Within GGA-PBEsol, CdCl₃ (space group No. 5) is found to have a ΔHf of -0.81 eV/atom.
LaIrSiP (space group P4/nmm) was studied in r²SCAN, where its ΔHf equals -1.31 eV/atom.
Fe₂Al (space group No. 140) was studied in SevenNet-l3i5 (machine-learned potential), where its ΔHf equals 0.06 eV/atom.
Hf₃NbTa₄Ge₄ (space group No. 38) was studied in MACE-MPA-0 (machine-learned potential), where its ΔHf equals -0.50 eV/atom.